Q: What does ωB97M-V//ωB97X-D3(BJ) give for dissociative electron capture by gaseous ZrH2 to give ZrH + H⁻ (remark: not checked against measurements; a ground state's spin is unsure)?
A: The thermochemical threshold E_th(0 K) is 2.29 eV.

Q: What does ωB97M-V//ωB97X-D3(BJ) give for the gas-phase dissociative ionization e⁻ + Ni(CO)2(NMe3) → Ni(CO)2 + NMe3⁺ + 2 e⁻ (remark: not checked against measurements)?
A: The thermochemical threshold E_th(0 K) is 8.71 eV.

Q: What does r2SCAN-D4//ωB97X-D3(BJ) give for the gas-phase dissociative ionization e⁻ + APTES → CH3CH2OSi(CH2CH2)(OCH2CH3)2⁺ + CH2NH2 + 2 e⁻ (parent molecule: (3-aminopropyl)triethoxysilane) (remark: not checked against measurements)?
A: The thermochemical threshold E_th(0 K) is 9.44 eV.

Q: What does r2SCAN-D4//ωB97X-D3(BJ) give for the gas-phase dissociative electron attachment e⁻ + Nb(NtBu)(OH) → Nb(NtBu) + OH⁻ (remark: not checked against measurements; a ground state's spin is unsure)?
A: The thermochemical threshold E_th(0 K) is 3.12 eV.

Task: estimate the ωB97M-V//ωB97X-D3(BJ) result for the gas-phase DI channel e⁻ + InH2 → 2e⁻ + InH⁺ + H (remark: not checked against measurements).
Answer: thermochemical threshold E_th(0 K) 9.48 eV

Q: What does r2SCAN-D4//ωB97X-D3(BJ) give for the gas-phase ion-pair dissociation e⁻ + AlFI2 → AlFI⁺ + I⁻ + e⁻ (remark: not checked against measurements)?
A: The thermochemical threshold E_th(0 K) is 8.22 eV.

Q: What does PBE0-D3(BJ)//ωB97X-D3(BJ) give for the gas-phase dissociative ionization e⁻ + SnF4(NCMe) → SnF4 + MeCN⁺ + 2 e⁻ (NCMe: acetonitrile) (remark: not checked against measurements)?
A: The thermochemical threshold E_th(0 K) is 12.54 eV.

Q: What does ωB97M-V//ωB97X-D3(BJ) give for the gas-phase dissociative electron attachment e⁻ + C3F8 → n-C3F7 + F⁻ (parent molecule: octafluoropropane) (remark: not checked against measurements)?
A: The thermochemical threshold E_th(0 K) is 1.99 eV.

Task: estimate the r2SCAN-D4//ωB97X-D3(BJ) result for the gas-phase DI channel e⁻ + InI3 → 2e⁻ + InI2⁺ + I (remark: not checked against measurements).
Answer: thermochemical threshold E_th(0 K) 9.98 eV

Task: estimate the ωB97M-V//ωB97X-D3(BJ) result for the gas-phase dissociative ionization e⁻ + GeMe2(NH2) → GeMe2⁺ + NH2 + 2 e⁻ (remark: not checked against measurements).
Answer: thermochemical threshold E_th(0 K) 10.31 eV

Q: What does PBE0-D3(BJ)//ωB97X-D3(BJ) give for the ionizing collision of an electron with a free BiI3 molecule producing BiI2 + I⁺ + 2e (remark: not checked against measurements)?
A: The thermochemical threshold E_th(0 K) is 12.34 eV.

Q: What does PBE0-D3(BJ)//ωB97X-D3(BJ) give for the gas-phase ion-pair formation e⁻ + ZnEtPh → ZnPh⁻ + C2H5⁺ + e⁻ (remark: not checked against measurements)?
A: The thermochemical threshold E_th(0 K) is 9.81 eV.

Q: What does ωB97M-V//ωB97X-D3(BJ) give for the Bi⁺ + NH2 + 2e⁻ product channel in the electron ionization of gas-phase Bi(NH2) (remark: not checked against measurements; an atom's spin-orbit lowering may be too small)?
A: The thermochemical threshold E_th(0 K) is 9.29 eV.

Task: estimate the r2SCAN-D4//ωB97X-D3(BJ) result for the gas-phase ion-pair formation e⁻ + NbEtCl4 → NbEtCl3⁺ + Cl⁻ + e⁻ (remark: not checked against measurements).
Answer: thermochemical threshold E_th(0 K) 6.87 eV

Task: estimate the r2SCAN-D4//ωB97X-D3(BJ) result for the gas-phase ion-pair formation e⁻ + Sn(tBu)(NMe2)2 → Sn(tBu)(NMe2)⁺ + NMe2⁻ + e⁻ (remark: not checked against measurements).
Answer: thermochemical threshold E_th(0 K) 7.52 eV

Task: estimate the ωB97M-V//ωB97X-D3(BJ) result for the gas-phase dissociative electron attachment e⁻ + Fe(CO)3(CNMe) → Fe(CO)2(CNMe)⁻ + CO (CNMe: methyl isocyanide) (remark: not checked against measurements; the double hybrid and the other functionals disagree; a ground state's spin is unsure; spin-contaminated).
Answer: thermochemical threshold E_th(0 K) 0.30 eV

Q: What does B2GP-PLYP-D3(BJ)//ωB97X-D3(BJ) give for the gas-phase ion-pair dissociation e⁻ + GeCl2Br2 → GeClBr2⁺ + Cl⁻ + e⁻ (remark: not checked against measurements)?
A: The thermochemical threshold E_th(0 K) is 8.34 eV.

Q: What does r2SCAN-D4//ωB97X-D3(BJ) give for the gas-phase dissociative ionization e⁻ + AlCl2(PH3) → AlCl2⁺ + PH3 + 2 e⁻ (remark: not checked against measurements)?
A: The thermochemical threshold E_th(0 K) is 8.55 eV.

Q: What does B2GP-PLYP-D3(BJ)//ωB97X-D3(BJ) give for the reaction Mo(CO)(PH3)(g) + e⁻ → Mo(PH3)⁻(g) + CO(g) (remark: not checked against measurements; a ground state's spin is unsure; the neutral has a lower form)?
A: The thermochemical threshold E_th(0 K) is 1.43 eV.

Q: What does PBE0-D3(BJ)//ωB97X-D3(BJ) give for the gas-phase dissociative ionization e⁻ + SiMe3(CH2tBu) → SiMe2(CH2tBu)⁺ + CH3 + 2 e⁻ (remark: not checked against measurements)?
A: The thermochemical threshold E_th(0 K) is 9.64 eV.

Q: What does CCSD(T)//ωB97X-D3(BJ) give for the gas-phase dissociative ionization e⁻ + SiH3(SiMe3) → SiH2(SiMe3)⁺ + H + 2 e⁻ (remark: not checked against measurements)?
A: The thermochemical threshold E_th(0 K) is 10.85 eV.

Task: estimate the PBE0-D3(BJ)//ωB97X-D3(BJ) result for dissociative electron capture by gaseous PtO(OH) to give Pt(OH) + O⁻ (remark: not checked against measurements).
Answer: thermochemical threshold E_th(0 K) 2.94 eV

Task: estimate the r2SCAN-D4//ωB97X-D3(BJ) result for the dissociative attachment of a free electron to AlH2(OH) (gas phase, products AlH(OH)⁻ and H) (remark: not checked against measurements).
Answer: thermochemical threshold E_th(0 K) 2.51 eV

Task: estimate the PBE0-D3(BJ)//ωB97X-D3(BJ) result for the gas-phase ion-pair formation e⁻ + CF3NO → CF2NO⁺ (much stretched) + F⁻ + e⁻ (parent molecule: trifluoronitrosomethane) (remark: not checked against measurements; a ground state's spin is unsure; DFT may falsely share the charge between the ion's pieces).
Answer: thermochemical threshold E_th(0 K) 10.68 eV

Q: What does r2SCAN-D4//ωB97X-D3(BJ) give for the gas-phase ion-pair formation e⁻ + RuCpMe(CO)2 → RuMe(CO)2⁺ + Cp⁻ + e⁻ (remark: not checked against measurements)?
A: The thermochemical threshold E_th(0 K) is 9.58 eV.

Q: What does r2SCAN-D4//ωB97X-D3(BJ) give for the gas-phase dissociative ionization e⁻ + SnCl2(OiPr) → SnCl2 + OiPr⁺ (rearranged) + 2 e⁻ (remark: not checked against measurements)?
A: The thermochemical threshold E_th(0 K) is 7.13 eV.

Task: estimate the CCSD(T)//ωB97X-D3(BJ) result for the EI fragmentation Si(GeH3)F3 + e⁻ → [GeH3]⁺ + SiF3 + 2e⁻ (gas phase) (remark: not checked against measurements).
Answer: thermochemical threshold E_th(0 K) 11.40 eV

Task: estimate the PBE0-D3(BJ)//ωB97X-D3(BJ) result for the gas-phase ion-pair formation e⁻ + GaMe3(AsH3) → GaMe2(AsH3)⁺ + CH3⁻ + e⁻ (remark: not checked against measurements).
Answer: thermochemical threshold E_th(0 K) 8.46 eV

Q: What does B2GP-PLYP-D3(BJ)//ωB97X-D3(BJ) give for the gas-phase dissociative electron attachment e⁻ + Co(MeCp)2 → Co(MeCp) + MeCp⁻ (remark: not checked against measurements)?
A: The thermochemical threshold E_th(0 K) is 2.16 eV.

Q: What does PBE0-D3(BJ)//ωB97X-D3(BJ) give for the gas-phase dissociative ionization e⁻ + InMe2Ph → InMePh + CH3⁺ + 2 e⁻ (remark: not checked against measurements)?
A: The thermochemical threshold E_th(0 K) is 12.63 eV.

Task: estimate the ωB97M-V//ωB97X-D3(BJ) result for the gas-phase dissociative electron attachment e⁻ + Ru(dmae) → Ru⁻ + dmae (dmae: 2-dimethylaminoethoxo) (remark: not checked against measurements; a ground state's spin is unsure; an atom's spin-orbit lowering may be too small).
Answer: thermochemical threshold E_th(0 K) 2.44 eV

Q: What does r2SCAN-D4//ωB97X-D3(BJ) give for the reaction TeO2F2(g) + e⁻ → TeO2F⁺(g, rearranged) + F⁻(g) + e⁻ (remark: not checked against measurements)?
A: The thermochemical threshold E_th(0 K) is 10.10 eV.